DFT (PBEsol) gives the band of the symmetric Ru-Si stretch of Si bonded to two C and three Ru (mixed with the motion of the slab's own bonds; one mode per cell) at the reacting site after the step SiMe3* → SiMe2* + Me* (earlier: SiMe3(NMe2) dissociates at its bond to NMe2) on bare (0001)-oriented Ru (1.0 nm² supercell) (remark: not checked against measurements; the product may have lower forms) an infrared intensity I⊥ (per cell, field perpendicular to the surface plane) of 1.0 km/mol.
HSE06 hybrid DFT gives Ga on Si's site next to P on Si's site in alpha-quartz SiO2 (P3221) (in its lowest form at each charge) (remark: not checked against measurements) a trap level Et − Ev (+/0) of 0.48 eV, a pressure coefficient of the energy separation from the VBM up to the (+1/0) level of 7 meV/GPa and a pressure coefficient of the (+1/0) transition level relative to the conduction band, as depth below the CBM of 98 meV/GPa.
ωB97M-V//ωB97X-D3(BJ) predicts that TaBr5 + Al(N(CH3)2)3 → Ta(N(CH3)2)Br4 + Al(N(CH3)2)2Br (ligand exchange, gas phase) (remark: not checked against measurements) has an enthalpy of reaction at 298 K of -86.5 kJ mol⁻¹, a ΔGr at 1 bar and 100 °C of -98.3 kJ mol⁻¹, a ΔGr at 1 bar and 200 °C of -101.3 kJ mol⁻¹, a ΔGr at 1 bar and 300 °C of -104.4 kJ mol⁻¹ and a ΔGr at 1 bar and 400 °C of -107.4 kJ mol⁻¹.
r2SCAN+rVV10 predicts that the removal of one surface atom as Nb(g) on initially bare Nb(110), after adsorbing 1.1 H per nm² (0.92 nm² cell) (remark: not checked against measurements; an upper bound) has a removal energy of the most easily removed site found, with surface species providing any ligands of 8.32 eV.
DD-RSH-CAM gives the point defect Sr_{Ga} in rhombohedral indium gallium zinc oxide (No. 160) (remark: the carriers may be the host's own; a charge may not be stable; the host's gap may be too wide; this method missed its lab check) a trap level Et − Ev (+/0) of 1.37 eV and a trap depth Ec − Et (+/0) of 3.12 eV.
HSE06 on r2SCAN+rVV10 geometries predicts that a monolayer of PbS isostructural with SnS (structure relaxed starting from a polar configuration) (remark: not checked against measurements; it has no polar well) has a theoretical band gap of 2.37 eV.
DFT-LDA predicts that wurtzite ZnO alloyed with Ca at 25% of the cation sites ((0001)-oriented film at -2% biaxial strain, single Zn36Ca12O48 special quasirandom structure) (remark: not checked against measurements) has a kt2 (electromechanical coupling) of 11.2 %.
r2SCAN-D4/SMD//B3LYP-D4 predicts that the HF-induced splitting of the Si–N bond in a water-solvated silicon nitride cluster (SiF3-NHSiH3) (2 extra explicit H2O, [etchant] = 1 M, associative pathway) (remark: this method missed its lab check) has a ΔGRC relative to isolated reactants (T = 25 °C) of 22.9 kJ mol⁻¹, a G(TS1) − G(separated reactants) for Si–F bond formation with H transfer at 25 °C of 22.7 kJ mol⁻¹, a relative Gibbs energy of intermediate 1 (adduct, 25 °C, separated reactants = 0) of 3.4 kJ mol⁻¹, a G(INT2, adduct) − G(separated reactants) at 25 °C of -27.5 kJ mol⁻¹, a relative Gibbs energy of the third transition state (Si-O bond formation, 25 °C, separated reactants = 0) of -18.4 kJ mol⁻¹ and a Gibbs free energy change for forming the third intermediate (adduct) from the isolated reactants at 25 °C of -54.0 kJ mol⁻¹.
r2SCAN+rVV10 gives a Hf atom (in C7H12HfNO; bonded to O, N and 5 C, and to 3 O of the surface) of the adsorbed product of the step O-Hf(C5H5)(NMe2)2* + H2O → O-Hf(C5H5)(NMe2)(OH)* + HNMe2 (earlier: HfCp(NMe2)3 binds at O-H and loses NMe2 as HNMe2) on hydroxylated monoclinic ZrO2(001), with 7.5 bridging OH per nm² (coverage 0.93 per nm²) (remark: the product may have lower forms) a d_Hf-O of 2.07 Å, a d_Hf-N of 2.20 Å, a smallest bonded Hf–C distance of 2.54 Å, a longest Hf–C bond of 2.58 Å, a shortest adsorbate–surface Hf–O distance of 2.11 Å and a d_max(Hf–O_surf) of 2.26 Å.
RPBE//r2SCAN+rVV10 predicts that the etch step (*N)(*O)2SiF + HF(g) + H2O(g) → (*N)(*O)SiF2 + *OH + H2O(g) (HF breaking the Si-O back bond, with H2O as the proton's relay) on amorphous Si2N2O with surface concentrations [NH2] = 1.7 nm⁻², [OH] = 3.4 nm⁻² and [NH] = 3.4 nm⁻² (at the Si initially bonded to F (1.59 Å), O (1.62 Å), O (1.62 Å) and N (1.70 Å), breaking its 1.62 Å bond, 1.18 nm² cell) (remark: not checked against measurements; its edge-sharing tetrahedra may be unusually reactive; one patch of a glass that a learned potential made; one site of one small amorphous model; the surface is metastable, as it has a lower form) has a ΔE (separated reactants → separated products) of 0.20 eV and a final-state energy relative to the separated reactants (products still adsorbed) of -0.07 eV.
HSE06 hybrid DFT gives Al on Sn's site next to Al on Sn's site in rutile SnO2 (P42/mnm) (charge 0, spin 1, about C1 symmetry, nucleus: Al with 6 O at 1.84 to 2.12 Å, part of the defect, 2.12 Å from the atom with the most spin) (remark: the isotropic part lacks core polarization) an aluminum-27 A-tensor principal value closest to zero of -12.1 MHz, an aluminum-27 A-tensor principal value ranked second by magnitude of -12.4 MHz and a largest-magnitude principal value of the ²⁷Al hyperfine tensor of -13.5 MHz.
r2SCAN+rVV10 predicts that a C atom (in C3H9Si; bonded to 3 H and Si; one of 3 alike) of reacted SiHMe3 (split into C3H9Si (on O) and H (on Ga)) on adsorbate-free β-Ga2O3(010) (areal coverage of 0.73 per square nanometer) (remark: the surface is metastable, as it has a lower form; other products may be lower) has a smallest bonded C–H distance of 1.09 Å, a longest C–H bond of 1.10 Å, a d_C-Si of 1.86 Å and a vertical distance above the highest heavy atom of the adsorbate-free surface of 3.1 Å.
DFT (PBEsol) predicts that cubic rhodium aluminide (No. 221) (under uniaxial tension along [111], all other stress components relaxed) (remark: the same calculation in r2SCAN missed its lab check; in r2SCAN an instability sets in before the peak) has a theoretical tensile strength, taken at the first true-stress peak of 22.4 GPa.
rev-vdW-DF2 on r2SCAN+rVV10 geometries gives the reaction Si-O + HBr → Si-Br + H-O of one molecule with one Si-O bond in a-SiO2 with OH:Si = 1:6 (Si36O75H6 cell) (for cleavage of one 1.64 Å bond selected for a low transition-state energy, where the attacked Si has 4 O neighbors and the departing O has 2 Si neighbors, with an Si–O–Si angle of 125°) (remark: barely checked against measurements; the glass is a bond-switching model; probably about 0.2 eV too low, to judge by coupled cluster on molecules; the highest of 2 saddles; a higher saddle may lie on the way) an energy of the transition state with respect to the separated reactants (free molecule and glass) of 0.61 eV and an energy barrier relative to the most stable pre-reaction complex at the bond of 1.05 eV.
RPBE on r2SCAN geometries predicts that Au migration by the vacancy mechanism in RhSi (Pnma) (on Si's site, paired with a vacancy of Si, axes b < a < c) (remark: not checked against measurements; activation energies built on it missed their lab check) has a diffusion barrier along [010] of 0.82 eV, an Em (3D), upper bound of 1.90 eV and a highest transition-state energy among the impurity hops, referenced to the ground-state impurity–vacancy complex of 0.16 eV.
DFT (PBEsol) predicts that Ti on Al's site in a stack of amorphous Al2O3 between Ru(0001) electrodes (interface #1, 2.3 Å from the electrode's outermost atomic layer, first shell of 3 O and 2 Ru, 10.5×10¹³/cm²) (remark: one site in one model) has a Bader electron transfer from the defect to the electrode of 0.09 and a Q_Bader(Ti) of 1.78 e.
HSE06 hybrid DFT gives Be on Zn's site in Zn2SnO4 (P4122) (on the 4a site with 6 O neighbours at a mean 2.13 Å) a nearest-neighbour Be–O distance, charge state +2 of 1.61 Å, an off-center displacement of Be (charge state +2) of 0.63 Å, a nearest-neighbour Be–O distance, charge state +1 of 1.57 Å, an off-center displacement of Be (charge state +1) of 0.84 Å, a nearest-neighbour Be–O distance, charge state 0 of 1.58 Å and an off-center displacement of Be (charge state 0) of 0.73 Å.
rev-vdW-DF2 predicts that CH3O* → HCHO* + H* on Al/Cu-terminated η2-CuAl(001) (axes b < c < a) (remark: this method missed its lab check) has an intrinsic activation energy of the surface step, from the adsorbed reactant of 1.40 eV.
PBEsol (partly with r2SCAN force constants) + T-matrix and Boltzmann transport gives the point defect Co_{i} in diamond cubic silicon (defect charge +1, spin moment 2 μB, concentration 1·10²⁰ cm⁻³, RTA solution at T = 300 K, neglecting scattering by free electrons and holes) (remark: the same calculation in r2SCAN missed its lab check on dopants that give free carriers; leaves out scattering by the defect's spin or reorientation; sensitive to a small gap between the defect's levels) a 50% accumulation frequency of the lattice thermal conductivity of 1.5 THz and a phonon mean free path Λ corresponding to a normalized cumulative thermal conductivity of 50% of 1500 nm.
DLPNO-CCSD(T)/CBS//B3LYP-D4 plus ωB97M-V/SMD solvation gives the wet-chemical step in which aqueous OH⁻ breaks the Si-Br bond on post-halogen-etch silicon (modeled as the cluster Si(SiH3)3-Br) (direct path (no adduct), 1 extra explicit water, 1 M etchant) (remark: this method missed its lab check; with so few waters the separated reactants lie too high, so the etchant seems too reactive) a ΔGRC relative to isolated reactants (T = 25 °C) of 32.9 kJ mol⁻¹ and a ΔG(separated reactants → product complex) at 25 °C of -114.2 kJ mol⁻¹.
HISS predicts that a Ge dangling bond (backed by two Si and one Ge) near the interface of SiO2 on relaxed Si0.5Ge0.5(001) (0.5 Å into the Si0.5Ge0.5 from interface 2, total charge 0, reaction: Ge• + HCl → Ge-Cl + H) (remark: one path at one site in one model; the released atom ends up bonded, not free; not checked against measurements) has a formation energy of the initial state from the neutral dangling bond and gas-phase HCl of 0.75 eV and a final-state energy relative to the isolated neutral dangling bond and gas-phase HCl of 0.13 eV.
r2SCAN meta-GGA gives an In atom (bonded to 5 O; 2.60 Å from the defect) at two interstitial H from a split H2 (charge 0; as one H on metal and a hydroxyl; the metals nearest to either H are Zn at 1.7 Å, Zn at 1.8 Å, Zn at 2.2 Å, In at 2.6 Å and In at 2.8 Å) in amorphous oxide with a metal composition of In:Ga:Zn = 2:1:3 (remark: such values missed their lab check, which had only other elements; a learned potential made the glass; the sign means little, as η is near 1) a ¹¹⁵In quadrupolar coupling constant C_Q of -195 MHz and a quadrupole asymmetry parameter η of 0.92.
LAK on r2SCAN geometries gives an O atom (bonded to 4 Zn; 3.22 Å from the defect) at interstitial H (charge -1; as a hydroxyl; nearest metals Zn at 2.4 Å, Ga at 2.4 Å, Zn at 2.5 Å, Zn at 2.6 Å and Ga at 2.6 Å) in amorphous In-Ga-Zn oxide (In:Ga:Zn = 1:3:6) (remark: such values missed their lab check; a learned potential made the glass; metals trap two of the electrons, and in HSE06 such forms are almost never as stable as charge +1; includes a lasting rearrangement of the glass; the sign means little, as η is near 1) a ¹⁷O QCC (C_Q) of -2.39 MHz.
LAK on r2SCAN geometries predicts that an O atom (bonded to 4 In; 3.94 Å from the defect) at an O vacancy (charge 0; the missing O was bonded to 3 In; nearest metals In at 1.8 Å, In at 1.9 Å, In at 2.2 Å, Zn at 3.4 Å and Zn at 3.5 Å) in amorphous In-Zn oxide (In:Zn = 5:1) (remark: such values missed their lab check; a learned potential made the glass; it may ionize in a larger cell; includes a lasting rearrangement of the glass) has a ¹⁷O QCC (C_Q) of -2.78 MHz.
TASK predicts that an N vacancy with added O near the interface of Si3N4 on Si(001) (0.3 Å into the amorphous Si3N4 from interface 1) (remark: one site in one model; shallow levels aren't counted; the defect moves or rebonds away from this site; includes a wider rearrangement of the stack; its depth differs with its charge) has a stable charge q for EV ≤ EF ≤ EC of Si of 1 e.
DFT (PBEsol) predicts that substitutional Ti on the Sc site at the Al3Sc(111)/Ru(0001) coincidence interface (areal solute density 1/0.87 nm⁻², commensurate 3:13 surface cells, θ = 16.1°, ε(Ru) = 2.7%, 2.7%) (remark: not checked against measurements; an idealized interface, with no sites tried inside the Ru) has a segregation energy at the most stable site, relative to a substitutional site in bulk Al3Sc (negative = favorable segregation) of -0.32 eV.
r2SCAN ΔSCF on r2SCAN+rVV10 geometries gives a Si atom (in a molecule with no bond to the surface; bonded to 3 O and C) of intact adsorbed (3-aminopropyl)triethoxysilane on hydroxylated α-Al2O3(0001) (15.3 bridging OH/nm²) (areal coverage of 0.73 per square nanometer) (remark: not checked against measurements) a core-level Si 2p3/2 binding-energy shift (relative to Si bonded to 3 O and C in gaseous APTES) of -0.16 eV, an initial-state part of the Si 2p3/2 shift (relative to Si bonded to 3 O and C in gaseous APTES) of 0.57 eV and a final-state (screening) part of the Si 2p3/2 shift (relative to Si bonded to 3 O and C in gaseous APTES) of -0.73 eV.
B2GP-PLYP-D3(BJ)//ωB97X-D3(BJ) gives gaseous As(SMe)3 (name: tris(methanethiolato)arsine) (remark: not checked against measurements) a vertical ionization energy of 8.34 eV, a first adiabatic ionization energy of 8.01 eV, an adiabatic electron affinity (EA_a) of 0.39 eV and an anion vertical electron detachment energy (VEDE) of 1.55 eV.
ωB97M-V/SMD//B3LYP-D4 gives the aqueous cleavage of the Si-C bond of Si(OH)3-CH3 (a cluster model of a low-k organosilicate) by F⁻ (1 further explicit water, etchant at 1 mol/L, associative path) (remark: this method missed its lab check; the change with temperature is unreliable; B3LYP-D4 and ωB97M-V disagree, so the saddle may be misplaced; with so few waters the barrier may be far off) a largest free energy barrier at 80 °C measured from the reactants or any preceding minimum of 135.5 kJ mol⁻¹ and a log10 of the per-bond transition state theory rate in s⁻¹ at 80 °C in 1 M etchant of -7.2.
r2SCAN-D4//ωB97X-D3(BJ) gives the reactant complex (RC) of the oxidative addition Rh(CH2CHCH2)(CO)(g) + SiH2Cl2(g) → Rh(CH2CHCH2)(SiH2Cl)Cl(CO)(g) (total electron spin 0) (remark: not checked against measurements) a 298 K enthalpy referenced to the isolated reactants of -155.8 kJ mol⁻¹.
r2SCAN-D4//ωB97X-D3(BJ) gives the gas-phase dissociative ionization e⁻ + Cr(CO)5(NCMe) → Cr(CO)5 + MeCN⁺ + 2 e⁻ (NCMe: acetonitrile) (remark: not checked against measurements) a thermochemical onset at 0 K of 13.07 eV.
r2SCAN meta-GGA gives GaSb (F-43m) with 6.25% of the Sb atoms replaced by Ge (1.1×10²¹ cm⁻³) (periodic dopant array, charge state q = 0, cell fixed to the undoped r2SCAN+rVV10 lattice, no SOC) (remark: not checked against measurements) an impurity potential seen by holes 0.32 eV from EV at a crystal momentum transfer of 0.73 Å⁻¹ (rms matrix element × V_cell) of 37 eV Å³.